Computed values

Q: What does DFT-PBEsol give for a MgTaRh2(100) slab [I4/mmm] (film thickness 6.3 Å)?
A: The workfunction is 4.45 eV.

Task: estimate the hybrid DFT (HSE06) result for a (100) slab of Sc2Se (t ≈ 7 Å, outermost Sc atoms replaced with Lu) (remark: doubtful: this k-mesh is coarse for a metal).
Answer: workfunction 3.32 eV

Task: estimate the DFT-PBEsol result for the (100) surface of La2Au2Ga [P4/mbm] (11.8 Å film).
Answer: workfunction 3.00 eV

Task: estimate the DFT (r2SCAN) result for the (100) surface of NiAlNO [P4/nmm] (7.1 Å film).
Answer: workfunction 4.14 eV

Q: What does hybrid DFT (HSE06) give for a NbWMo2C2(001) slab [P2_1] (film thickness 12.1 Å)?
A: The workfunction is 3.86 eV.

Task: estimate the DFT-PBEsol result for a La6GaSb2(10-10) slab [P-62m] (film thickness 14.7 Å).
Answer: workfunction 2.94 eV

Q: What does r2SCAN+SOC give for the (001) surface of Ba2Mg2ScBi4 [C2/m] (7.2 Å film)?
A: The workfunction is 2.60 eV.

Q: What does DFT-PBEsol give for a (11-20) slab of CaPtAl2 (ca. 9 Å thick, in the ordered crystal's own setting, outermost Al sites occupied by Mg)?
A: The workfunction is 3.55 eV.

Q: What does DFT-PBEsol give for a NiAl12(001) slab [Im-3] (film thickness 7.5 Å)?
A: The workfunction is 4.05 eV.

Q: What does r2SCAN+rVV10 give for a MoInO4(010) slab [Cmmm] (film thickness 6.8 Å)?
A: The workfunction is 5.13 eV.

Q: What does hybrid DFT (HSE06) give for a TaVMoC2(11-20) slab [R3m] (film thickness 6.0 Å)?
A: The workfunction is 3.83 eV.

Q: What does hybrid DFT (HSE06) give for the (10-11) surface of V4Cr [R-3m] (6.9 Å film)?
A: The workfunction is 3.66 eV.